Computed values

HLE17 predicts that Fe₃Pt₆MnNi₂ (C2/m, monoclinic) (remark: not the ground state) has a net moment of 1.43 μB per atom.

DFT (r2SCAN) predicts that the neutral Pd vacancy (VPd) (site 3 of 5) in HfPd₁₄Al (P4/mmm, tetragonal) (relative to the pure elements, supercell of 32 atoms) has a defect formation energy of 1.57 eV.

DFT (PBEsol) gives V substituting for Mn in MnAl12 (Im-3) (1 in 4) a substitution energy of 0.26 eV.

hybrid DFT (HSE06) gives S incorporated on the Se sublattice (SSe) in a sheet of MgPSe₃ (1-in-24 replacement) a theoretical widest gap near the Fermi level of 3.081 eV and a theoretical gap between filled and empty levels of 3.081 eV.

DFT (r2SCAN) gives a neutral Te vacancy (site 2 of 2) in BaPdTe (P-6m2) (36-atom cell, from the pure elements) a defect formation energy of 4.33 eV.

DFT (PBEsol) predicts that Mg2SnGe3O6 (Cm) has an energy of formation of -1.57 eV per atom.

r2SCAN+SOC predicts that LaZn₃Si (I4mm, tetragonal) has a density of states within about 0.4 eV of the Fermi level of 0.275 states/eV per atom.

PBEsol+DMFT gives the neutral Ti self-interstitial (Tiᵢ) in NaZr₂TiF₁₁ (C2/m, monoclinic) (30-atom host supercell) a largest lasting moment of a d shell in the paramagnet of 1.965 μB and a largest instantaneous moment of a d shell of 2.040 μB.

DFT (r2SCAN) predicts that TaPO₅ (P4/nmm, tetragonal) has a lattice constant a of 6.453 Å and a lattice constant c of 3.998 Å.

DFT (PBEsol) predicts that the (10-10) face of PbSnS₂ (P-3m1, trigonal) (8.3 Å thick film) has an electron affinity of 4.09 eV.

DFT (PBEsol) predicts that Ti substituting for Sc in delafossite ScCuO2 (R-3m) (1 in 13) has a net spin moment of the cell of 1 μB and a largest spin moment on one atom of 0.588 μB.

N12-SX predicts that BaCuSb (P63/mmc) (remark: doubtful: so small a gap may close between the k-points) has a theoretical band gap of 0.09 eV.

DFT (r2SCAN) gives the neutral Li interstitial (Liᵢ) in rhombohedral lanthanum cobaltite (relative to the pure elements, supercell of 40 atoms) (remark: doubtful: the cells may be in different spin or electronic states, so their differences needn't come from the stated change) a defect formation energy of 0.74 eV.

MS-PBEl gives Sc2TeSe (P-6m2) a density of states within about 0.4 eV of the Fermi level of 0.681 states/eV per atom.

hybrid DFT (HSE06) gives the neutral Ar interstitial (Arᵢ) in K₃BP₂ (C2/c, monoclinic) (24-atom host supercell) a largest shift of a host atom of 1.766 Å.

DFT (LDA) predicts that a sheet of GeTe (R-3m) (2 layers) has an ionization potential of 4.42 eV.

PET-OMat-S (machine-learned potential) predicts that BaCu₄P₂ (C2/m, monoclinic) has a bulk modulus of 69 GPa.

hybrid DFT (HSE06) gives the (10-11) face of Sc₂Hf₂Co₃ (R-3m, rhombohedral) (11.2 Å thick film) a work function of 3.05 eV.

hybrid DFT (HSE06) predicts that neutral antisite La on the Pd sublattice (LaPd) (site 2 of 3) in La₂Pd₄Zn₃In (P-4m2, tetragonal) (relative to the pure elements, supercell of 30 atoms) (remark: doubtful: it includes the strain energy of another functional's geometry) has a defect formation energy of 2.38 eV.

hybrid DFT (HSE06) predicts that Lu₄B₃C₄ (P2/m, monoclinic) has a density of states within about 0.4 eV of the Fermi level of 0.153 states/eV per atom.

DFT (LDA) gives AgAsS (Pnma, orthorhombic) (remark: doubtful: it includes the strain energy of another functional's geometry) an energy of formation of -0.07 eV per atom.

HSE12 predicts that the (110) face of La₂ZnIn (P4/mmm, tetragonal) (8.0 Å thick film) has a density of states within about 0.2 eV of the Fermi level of 0.723 states/eV per atom.

DFT (r2SCAN) predicts that Cl substituting for O (site 2 of 2) in ReO2F3 (P21/c) (1 in 16) (remark: doubtful: the result may have an error that comes from the set-up or the analysis) has a largest spin moment on one atom of 0.415 μB.

DFT (LDA) predicts that the (110) face of YMoN₃ (P2₁/m, monoclinic) (8.9 Å thick film) has an ionization potential of 5.77 eV.